Simulation summary

Crystal & Space group & System & Method & Remark & Result \\
\hline
Ag2 Hf1 O6 S1 & #225 & at 5 GPa & HLE17 & - & harmonic mean of the directional hole effective masses 2.359 m_0 \\
Cr1 Mn1 P2 & #194 & - & PET-OMat-S (machine-learned potential) & - & E_f -0.5 eV/atom \\
C5H5ClIAs & #11 & at 3 GPa & DFT (r2SCAN) & doubtful & me* 1.35 m_0 \\
Fe5 In1 Mn2 & #139 & lattice fixed to that of Mn2Fe5Al & DFT (PBEsol) & - & D(E) averaged from about 0.2 eV below to about 0.2 eV above EF 1.221 states/eV per atom; VRH shear modulus G 75.76 GPa; E_VRH 208.7 GPa; elastic constant C11 432.6 GPa; elastic constant C12 130.1 GPa; elastic constant C13 285.4 GPa \\
Ag1 Cu1 In2 S4 & #1 & - & MACE-MPA-0 (machine-learned potential) & - & cell volume per atom 24 Å³/atom \\
Fe1 Pt2 Zn1 & #47 & ferromagnetic alignment & optPBE-vdW & - & magnetization M 0.9 μB per atom \\
Li1 O6 Ru1 Si2 & #146 & - & vdW-DF2 & - & magnetization M 0.1 μB per atom \\
Al2 Ga3 N6 Y1 & #21 & - & DFT (r2SCAN) & - & cell volume per atom 12 Å³/atom \\